Calculated properties

orthorhombic ordered Mg0.5Cd0.5S (Pmmn) | PBE0 | theoretical smallest direct gap 3.275 eV
tetragonal ScPd2Sb (I4/mmm) | PET-MAD-S 1.6 (machine-learned potential) (remark: without LO-TO splitting) | highest zone-center phonon frequency 213 cm⁻¹
rhombohedral ZnB2GeO6 (R-3) | SevenNet-0 (machine-learned potential) | shear modulus (Hill average) 68.00 GPa | Young's modulus (Hill average) 177.3 GPa | elastic constant C11 346.7 GPa | elastic constant C12 133.8 GPa | elastic constant C13 70.92 GPa | elastic constant C33 193.3 GPa
cubic Ti3PtN (Pm-3m) | r2SCAN | formation energy -1.35 eV per atom
rhombohedral Pb4SSe2Te (R3m) | r2SCAN | lowest optical phonon at the zone centre (negative if imaginary) 17.31 cm⁻¹
Ag2InGaSeTe3 (P1), at 6 GPa | HSE06 | density 6.485 g/cm³ | mean distance to the nearest neighbour 2.525 Å | shortest distance from Ga to its first shell of neighbours 2.378 Å | longest distance from Ga to its first shell of neighbours 2.570 Å | change in volume -10.99 %
rhombohedral B2PSb (R3m) | GW (G0W0@HSE06) | theoretical band gap 1.04 eV
monoclinic Na2CdSiSeTe3 (Cm) | r2SCAN | density 4.317 g/cm³ | mean distance to the nearest neighbour 2.589 Å | lattice constant a 8.308 Å | lattice constant b 8.708 Å | lattice constant c 7.373 Å | β of the conventional cell 110.8 °
monoclinic Pt2Ge2TeS (P2_1), external pressure of 5 GPa | PBE0-1/3+SOC | volume 18.0 Å³ per atom
orthorhombic Au4CuGa (Cmmm) | PBEsol | resistivity at 300 K 11.1 μΩ cm
orthorhombic Cs2K3ClI4 (Immm) | r2SCAN | formation energy -1.90 eV per atom
trigonal Zn2Al2S2Se3 (P-3m1) | rVV10 | mean electron effective mass 0.27 electron masses